Computed values

compound, space group, theory, remark, result
VNi3Ir, Cm, r²SCAN, -, single-crystal elastic constant C44 161 GPa; single-crystal elastic constant C55 95.4 GPa; single-crystal elastic constant C66 149 GPa; single-crystal elastic constant C15 32.0 GPa; single-crystal elastic constant C25 -4.9 GPa; single-crystal elastic constant C35 -39.7 GPa
Mg3Pd4Al7, C2/m, r²SCAN, -, single-crystal elastic constant C11 116 GPa; single-crystal elastic constant C12 92.3 GPa; single-crystal elastic constant C13 84.2 GPa; single-crystal elastic constant C22 129 GPa; single-crystal elastic constant C23 86.5 GPa; single-crystal elastic constant C33 132 GPa
Sc5Ni2Si, I4/mcm, r²SCAN, -, single-crystal elastic constant C11 123 GPa; single-crystal elastic constant C12 75.7 GPa; single-crystal elastic constant C13 76.3 GPa; single-crystal elastic constant C33 99.0 GPa; single-crystal elastic constant C44 44.4 GPa; single-crystal elastic constant C66 31.9 GPa
La2Ag3ZnAl4, P-4m2, r²SCAN, -, single-crystal elastic constant C11 144 GPa; single-crystal elastic constant C12 34.9 GPa; single-crystal elastic constant C13 66.5 GPa; single-crystal elastic constant C33 111 GPa; single-crystal elastic constant C44 47.3 GPa; single-crystal elastic constant C66 32.9 GPa
BaRh2In2, C2/m, r²SCAN, -, single-crystal elastic constant C11 72.3 GPa; single-crystal elastic constant C12 38.8 GPa; single-crystal elastic constant C13 38.6 GPa; single-crystal elastic constant C22 116 GPa; single-crystal elastic constant C23 64.9 GPa; single-crystal elastic constant C33 102 GPa
Si2Se3S, Cm, r²SCAN+rVV10, -, single-crystal elastic constant C46 1.8 GPa
Ti4VFe3, P4/mmm, r²SCAN, -, single-crystal elastic constant C11 331 GPa; single-crystal elastic constant C12 72.5 GPa; single-crystal elastic constant C13 101 GPa; single-crystal elastic constant C33 322 GPa; single-crystal elastic constant C44 82.4 GPa; single-crystal elastic constant C66 76.9 GPa
TlV3O8, P21/m, r²SCAN, -, single-crystal elastic constant C11 90.1 GPa; single-crystal elastic constant C12 33.3 GPa; single-crystal elastic constant C13 11.8 GPa; single-crystal elastic constant C22 72.1 GPa; single-crystal elastic constant C23 7.3 GPa; single-crystal elastic constant C33 56.0 GPa
La2IrAuZn4, Amm2, r²SCAN, elastically unstable, single-crystal elastic constant C11 85.4 GPa; single-crystal elastic constant C12 88.6 GPa; single-crystal elastic constant C13 43.0 GPa; single-crystal elastic constant C22 134 GPa; single-crystal elastic constant C23 67.7 GPa; single-crystal elastic constant C33 136 GPa
LaMoO4F (lanthanum fluoride molybdate), P21/c, r²SCAN, -, single-crystal elastic constant C11 101 GPa; single-crystal elastic constant C12 58.5 GPa; single-crystal elastic constant C13 53.5 GPa; single-crystal elastic constant C22 108 GPa; single-crystal elastic constant C23 43.3 GPa; single-crystal elastic constant C33 119 GPa
Ca2TiSn2O8, C2/m, r²SCAN, -, single-crystal elastic constant C46 -5.2 GPa
CoAs2Te2O10, P-1, r²SCAN+U, -, single-crystal elastic constant C44 71.0 GPa; single-crystal elastic constant C55 69.4 GPa; single-crystal elastic constant C66 54.5 GPa; single-crystal elastic constant C14 17.5 GPa; single-crystal elastic constant C15 0.8 GPa; single-crystal elastic constant C16 6.5 GPa
La5Nb2O12, C2/m, r²SCAN, -, single-crystal elastic constant C44 45.0 GPa; single-crystal elastic constant C55 57.5 GPa; single-crystal elastic constant C66 52.8 GPa; single-crystal elastic constant C15 4.3 GPa; single-crystal elastic constant C25 1.4 GPa; single-crystal elastic constant C35 3.6 GPa
Y6CTe3Se2, C2/m, r²SCAN+rVV10, -, single-crystal elastic constant C44 58.2 GPa; single-crystal elastic constant C55 59.2 GPa; single-crystal elastic constant C66 47.4 GPa; single-crystal elastic constant C15 -18.5 GPa; single-crystal elastic constant C25 19.1 GPa; single-crystal elastic constant C35 2.0 GPa
CsHPO3F (caesium hydrogen monofluorophosphate), P-1, r²SCAN, -, single-crystal elastic constant C24 -0.1 GPa; single-crystal elastic constant C25 0.0 GPa; single-crystal elastic constant C26 0.8 GPa; single-crystal elastic constant C34 -1.6 GPa; single-crystal elastic constant C35 -4.7 GPa; single-crystal elastic constant C36 -0.7 GPa
Ti2IrAu2, Cmmm, r²SCAN, elastically unstable, single-crystal elastic constant C44 -25.4 GPa; single-crystal elastic constant C55 42.2 GPa; single-crystal elastic constant C66 63.8 GPa